{"compound": "amorphous In-Ga oxide (In:Ga = 1:2)", "system": "O atom (bonded to 3 In and 1 Ga; 3.90 Å from the defect) at an O vacancy holding two H (charge +2; as one H on metal and a hydroxyl; the missing O was bonded to 3 Ga; nearest metals Ga at 2.0 Å, Ga at 2.1 Å, Ga at 2.3 Å, Ga at 2.8 Å and Ga at 3.1 Å)", "method": "HSE06 on r2SCAN geometries", "remark": "such values missed their lab check; a learned potential made the glass", "NQCC C_Q for ¹⁷O [MHz]": 1.46}
{"compound": "AlP:Si (F-43m, N_Si = 3.8×10²⁰ cm⁻³, 1.56% of Al sites)", "system": "periodic charge-neutral doping, pristine r2SCAN lattice constants, SOC not included", "method": "TASK on r2SCAN geometries", "remark": "not checked against measurements", "Fermi energy measured from the bottom of the conduction band [eV]": 0.229}
{"compound": "WC", "space_group": "P-6m2", "system": "dissolved K, rich limits set by the pure elements or spontaneous vacancies, ignoring other compounds", "method": "r2SCAN", "remark": "this method missed its lab check; may not be converged with the cell's size; this route is in doubt", "Q (V_W mechanism, equilibrium, W-rich, from the most stable site) [eV]": 8.47, "Q (V_W mechanism, equilibrium, C-rich, from the most stable site) [eV]": 8.01}
{"compound": "rhombohedral LaAlO3", "space_group": "R-3c", "system": "Sc on Al's site", "method": "r2SCAN", "nearest-neighbour distance dNN of Sc (neighbour: O), charge 0 [Å]": 2.02, "Sc displacement from the ideal lattice site, charge state 0 [Å]": 0.00}